- Ti₄C₃Bi (#166), (11-20) facet, 7.9 Å film: LDA (remark: doubtful: it includes the strain energy of another functional's geometry) surface energy per unit area 2.6 J m⁻²
- L12 Pt3Sn (Pm-3m), (111) surface, 4.6 Å film: r2SCAN+SOC surface energy per unit area 1.4 J m⁻²
- strontium scandium antimonide (SrScSb) (#129), (100) facet, 11.3 Å film: PET-OMat-S (machine-learned potential) surface energy per unit area 0.6 J m⁻²
- ordered Rb₀.₅Na₂.₅As (#71), (010) facet, 13.4 Å film: MACE-MPA-0 (machine-learned potential) surface energy per unit area 0.2 J m⁻²
- barium gold tin sulfide (BaAu₂SnS₄) (#23), (010) facet, 3.8 Å film: r2SCAN surface energy per unit area 0.2 J m⁻²
- potassium tribromide (#2), (001) facet, 14.0 Å film: SevenNet-l3i5 (machine-learned potential) surface energy per unit area 0.1 J m⁻²
- zirconium iridium boride (Zr₂Ir₆B) (#225), (111) facet, 18.6 Å film: HSE06 (remark: doubtful: it includes the strain energy of another functional's geometry) surface energy per unit area 2.7 J m⁻²
- SrSbS₂I (#11), (010) facet, 13.1 Å film: PBEsol surface energy per unit area 0.3 J m⁻²
- intermetallic Rh₇Pt₂ (#162), (0001) facet, 6.6 Å film: r2SCAN surface energy per unit area 2.4 J m⁻²
- intermetallic Sr₂MgNiIn₆ (#164), (10-10) facet, 12.0 Å film: BEEF-vdW (remark: doubtful: it includes the strain energy of another functional's geometry) surface energy per unit area 0.5 J m⁻²
- Ca4In2O (I41/amd), (110) surface, 8.6 Å film: r2SCAN+D3(BJ) surface energy per unit area 1.0 J m⁻²
- uranium trisilicide (#221), (311) facet, 12.0 Å film: r2SCAN surface energy per unit area 1.8 J m⁻²
- intermetallic Ir₈Cu (#139), (100) facet, 8.1 Å film: PBEsol surface energy per unit area 3.3 J m⁻²
- intermetallic NbV₂ (#194), (10-10) facet, 4.4 Å film: WC (remark: doubtful: it includes the strain energy of another functional's geometry) surface energy per unit area 3.0 J m⁻²
- Pb₂Sn₂S₃Se (#99), (110) facet, 8.8 Å film: LDA (remark: doubtful: it includes the strain energy of another functional's geometry) surface energy per unit area 0.3 J m⁻²
- intermetallic TaRh₂ (#62), (001) facet, 4.1 Å film: HSE06 (remark: doubtful: it includes the strain energy of another functional's geometry) surface energy per unit area 2.4 J m⁻²
- Pd₂TeSe₆ (#162), (0001) facet, 9.7 Å film: HISS (remark: doubtful: it includes the strain energy of another functional's geometry) surface energy per unit area 0.0 J m⁻²
- manganese iron fluoride (MnFe₂F₈) (#121), (101) facet, 8.7 Å film: CHGNet 0.3.0 (machine-learned potential) (remark: not the ground state) surface energy per unit area 0.4 J m⁻²
- Ba₂Pt₆GeAs (#166), (10-10) facet, 7.7 Å film: r2SCAN surface energy per unit area 1.0 J m⁻²
- copper aluminum fluoride (CuAlF₆) (#148), (11-20) facet, 7.3 Å film: r2SCAN surface energy per unit area 1.0 J m⁻²
- FeCo3Ge (Cmcm), (001) surface, 4.0 Å film: r2SCAN+rVV10 (remark: doubtful: it includes the strain energy of another functional's geometry) surface energy per unit area 2.3 J m⁻²
- ordered LaP₀.₂As₀.₈ (#71), (100) facet, 6.5 Å film: LDA (remark: doubtful: it includes the strain energy of another functional's geometry) surface energy per unit area 1.4 J m⁻²
- magnesium cadmium mercury sulfide (MgCdHg₃S₅) (#160), (11-20) facet, 6.2 Å film: PBEsol surface energy per unit area 0.4 J m⁻²
- CrRu3 (P63/mmc), (0001) surface, 4.2 Å film: WC (remark: doubtful: it includes the strain energy of another functional's geometry) surface energy per unit area 2.8 J m⁻²